Calculated properties

amorphous mixed oxide of indium, gallium and zinc in the atomic proportions 1:1:2, Zn atom (bonded to 4 O; 3.35 Å from the defect) at an O vacancy holding one H (charge +1; as H on metal; the missing O was bonded to 1 In and 2 Zn; nearest metals Zn at 1.8 Å, Zn at 1.9 Å, In at 2.8 Å, Zn at 2.8 Å and Zn at 3.3 Å)
functional: HSE06 on r2SCAN geometries
remark: such values missed their lab check; a learned potential made the glass; the sign means little, as η is near 1
zinc-67 quadrupolar coupling C_Q: 13.9 MHz

amorphous InGaZnO4 of low density (4.75 g/cm³), Zn atom (bonded to 3 O; 3.62 Å from the defect) at an O vacancy holding one H (charge +1; as H on metal; the missing O was bonded to 3 In; nearest metals In at 2.0 Å, In at 2.2 Å, In at 2.3 Å, Ga at 3.2 Å and Zn at 3.6 Å)
functional: LAK on r2SCAN geometries
remark: such values missed their lab check; a learned potential made the glass
zinc-67 quadrupolar coupling C_Q: 51.0 MHz

amorphous In-Ga-Zn oxide (In:Ga:Zn = 3:1:2), Zn atom (bonded to 4 O at 1.94 to 2.12 Å), defect-free, quenched sample 4
functional: r2SCAN
remark: such values missed their lab check; a learned potential made the glass
zinc-67 quadrupolar coupling C_Q: 18.0 MHz
electric field gradient asymmetry parameter: 0.78

amorphous mixed oxide of indium, gallium and zinc in the atomic proportions 1:2:1, Zn atom (bonded to 4 O at 1.86 to 2.04 Å), pristine structure from quench run 4
functional: r2SCAN with semicore states
remark: such values missed their lab check; a learned potential made the glass; the sign means little, as η is near 1
zinc-67 quadrupolar coupling C_Q: 26.8 MHz

a-Ga-Zn-O (cation ratio Ga:Zn = 2:1), Zn atom (bonded to 4 O; 3.34 Å from the defect) at an O vacancy holding one H (charge +1; as H on metal; the missing O was bonded to 3 Ga; nearest metals Ga at 1.9 Å, Ga at 2.4 Å, Ga at 2.6 Å, Ga at 3.0 Å and Zn at 3.3 Å)
functional: LAK on r2SCAN geometries
remark: such values missed their lab check; a learned potential made the glass; includes a lasting rearrangement of the glass
zinc-67 quadrupolar coupling C_Q: -23.6 MHz

a-Ga-Zn-O (cation ratio Ga:Zn = 1:5), Zn atom (bonded to 4 O; 2.68 Å from the defect) at an O vacancy (charge +2; the missing O was bonded to 4 Zn; nearest metals Zn at 2.4 Å, Zn at 2.5 Å, Zn at 2.5 Å, Zn at 2.7 Å and Zn at 3.6 Å)
functional: r2SCAN
remark: such values missed their lab check; a learned potential made the glass
zinc-67 quadrupolar coupling C_Q: 36.5 MHz
electric field gradient asymmetry parameter: 0.22

a-In-Zn-O (cation ratio In:Zn = 1:3), Zn atom (bonded to 5 O; to 4 O without the defect; 2.30 Å from the defect) at interstitial H (charge -1; as a hydroxyl; nearest metals Zn at 2.3 Å, Zn at 2.5 Å, Zn at 2.6 Å, In at 2.7 Å and Zn at 3.0 Å)
functional: HSE06 on r2SCAN geometries
remark: such values missed their lab check; a learned potential made the glass; it may ionize in a larger cell; metals trap two of the electrons, and in HSE06 such forms are almost never as stable as charge +1
zinc-67 quadrupolar coupling C_Q: 18.7 MHz

amorphous mixed oxide of indium, gallium and zinc in the atomic proportions 1:1:4, Zn atom (bonded to 4 O at 1.90 to 2.02 Å), pristine structure from quench run 1
functional: r2SCAN with semicore states
remark: such values missed their lab check; a learned potential made the glass
zinc-67 quadrupolar coupling C_Q: -18.7 MHz

a-In-Zn-O (cation ratio In:Zn = 1:5), Zn atom (neighbours O at 1.92, 2.00 and 2.06 Å; H at 1.63 Å; nearest metal Zn at 2.58 Å; 1.63 Å from the defect) at an O vacancy holding one H (charge +1; as H on metal; the missing O was bonded to 4 Zn; nearest metals Zn at 1.9 Å, Zn at 2.0 Å, Zn at 2.0 Å, Zn at 2.8 Å and Zn at 3.1 Å)
functional: r2SCAN
remark: such values missed their lab check; a learned potential made the glass
zinc-67 quadrupolar coupling C_Q: 17.8 MHz
electric field gradient asymmetry parameter: 0.33

a-Ga-Zn-O (cation ratio Ga:Zn = 1:2), Zn atom (bonded to 4 O; 3.27 Å from the defect) at an O vacancy holding one H (charge -1; as H on metal; the missing O was bonded to 4 Zn; nearest metals Zn at 1.6 Å, Zn at 1.8 Å, Zn at 1.9 Å, Zn at 2.1 Å and Zn at 2.9 Å)
functional: r2SCAN
remark: such values missed their lab check; a learned potential made the glass; it may ionize in a larger cell; metals trap two of the electrons, and in HSE06 such forms are almost never as stable as charge +1
zinc-67 quadrupolar coupling C_Q: -8.0 MHz
electric field gradient asymmetry parameter: 0.67

amorphous In-Ga-Zn oxide (In:Ga:Zn = 5:1:3), Zn atom (bonded to 4 O; to 5 O without the defect; 2.21 Å from the defect) at an O vacancy holding one H (charge +1; as H on metal; the missing O was bonded to 2 In and 1 Zn; nearest metals In at 2.1 Å, In at 2.1 Å, Zn at 2.2 Å, In at 3.2 Å and Zn at 3.2 Å)
functional: LAK on r2SCAN geometries
remark: such values missed their lab check; a learned potential made the glass
zinc-67 quadrupolar coupling C_Q: -26.8 MHz

amorphous mixed oxide of indium, gallium and zinc in the atomic proportions 1:3:2, Zn atom (bonded to 4 O; to 5 O without the defect; 2.35 Å from the defect) at an O vacancy holding one H (charge +1; as H on metal; the missing O was bonded to 3 Ga and 1 Zn; nearest metals Ga at 1.8 Å, Ga at 2.2 Å, Ga at 2.3 Å, Zn at 2.3 Å and Ga at 2.9 Å)
functional: LAK on r2SCAN geometries
remark: such values missed their lab check; a learned potential made the glass
zinc-67 quadrupolar coupling C_Q: 20.7 MHz

amorphous mixed oxide of indium, gallium and zinc in the atomic proportions 2:1:1, Zn atom (bonded to 4 O; to 5 O without the defect; 3.09 Å from the defect) at an O vacancy (charge +2; the missing O was bonded to 1 In, 2 Ga and 1 Zn; nearest metals Ga at 2.1 Å, Ga at 2.2 Å, In at 2.7 Å, Ga at 3.0 Å and Zn at 3.1 Å)
functional: LAK on r2SCAN geometries
remark: such values missed their lab check; a learned potential made the glass; includes a lasting rearrangement of the glass
zinc-67 quadrupolar coupling C_Q: 27.4 MHz

a-In-Zn-O (cation ratio In:Zn = 1:1), Zn atom (bonded to 4 O; 3.97 Å from the defect) at an O vacancy holding two H (charge +2; as one H on metal and a hydroxyl; the missing O was bonded to 3 In and 1 Zn; nearest metals Zn at 1.9 Å, In at 2.2 Å, In at 2.2 Å, In at 2.7 Å and Zn at 3.3 Å)
functional: LAK on r2SCAN geometries
remark: such values missed their lab check; a learned potential made the glass; the structure isn't a minimum in HSE06
zinc-67 quadrupolar coupling C_Q: -13.0 MHz

amorphous mixed oxide of indium, gallium and zinc in the atomic proportions 2:1:3, Zn atom (bonded to 5 O; 3.73 Å from the defect) at an O vacancy holding one H (charge -1; as H on metal; the missing O was bonded to 1 In, 2 Ga and 1 Zn; nearest metals Ga at 1.3 Å, In at 1.7 Å, Zn at 2.7 Å, Ga at 3.1 Å and Zn at 3.3 Å)
functional: LAK on r2SCAN geometries
remark: such values missed their lab check; a learned potential made the glass; metals trap two of the electrons, and in HSE06 such forms are almost never as stable as charge +1
zinc-67 quadrupolar coupling C_Q: 15.3 MHz

amorphous mixed oxide of indium, gallium and zinc in the atomic proportions 2:2:1, Zn atom (bonded to 6 O at 2.02 to 2.31 Å), pristine structure from quench run 6
functional: r2SCAN
remark: such values missed their lab check; a learned potential made the glass; the sign means little, as η is near 1
zinc-67 quadrupolar coupling C_Q: 15.5 MHz
electric field gradient asymmetry parameter: 0.93